With v2-sregTM, we obtain for a (100)-oriented tetragonal TiNi5Cu2 surface in I4/mmm (7.2 Å film) a vacuum work function of 4.7 eV.
Calculations on a (001) film of Sr2Pd (about 10 Å thick, with La for the outermost Sr) with PBEsol+SOC yield an electronic DOS in a window of about ±0.2 eV centered on the Fermi energy of 0.931 states/eV per atom.
With DFT (r2SCAN), we obtain for neutral V_Pd (site 2 of 7) in monoclinic Pd11In5 in P2/m (32-atom cell) a mean outward displacement of first-shell atoms from the defect site of -0.028 Å and a greatest distance moved by any host atom of 0.073 Å.
With r²SCAN+rVV10, we obtain for a (100)-oriented tetragonal Sr4PbS5 surface in I4/mmm (8.4 Å film) an ionization potential (IP) of 4.5 eV.
Calculations on rhombohedral CaBi2S4 in R-3m with vdW-DF2 yield a formation energy from the elements of -1.0 eV atom⁻¹.
Calculations on Te_Se in NaCl-type scandium monoselenide (1 in 16) with BEEF-vdW yield an electronic DOS in a window of about ±0.4 eV centered on the Fermi energy of 0.705 states/eV per atom.
With HISS, we obtain for neutral Fe_Pt in cubic Fe4RhPt in F-43m (24-atom cell) a largest atomic spin magnetic moment of 3.516 Bohr magnetons.
Calculations on orthorhombic hafnium germanate in Cmmm with DFT (r2SCAN) yield a computed largest spacing between adjacent energy levels near the Fermi level of 2.259 eV and a computed E_LUMO − E_HOMO of 2.259 eV.
Calculations on Ga_Cu in orthorhombic dicalcium cuprate in Immm (1 in 5) with DFT (r2SCAN) yield a substitution energy E_sub of -0.9 eV.
With TM, we obtain for Sb_Nb in C15 NbCo2 (1 in 8) an electronic DOS in a window of about ±0.4 eV centered on the Fermi energy of 1.446 states/eV per atom.
With hybrid DFT (HSE06), we obtain for neutral C_i in rhombohedral Ba6AgN in R-3 (32-atom cell) an electronic DOS in a window of about ±0.4 eV centered on the Fermi energy of 0.887 states/eV per atom.
With MACE-MPA-0 (machine-learned potential), we obtain for the (010) surface of V3B4 in Immm (4.5 Å film) a γ_surf of 3.8 J/m².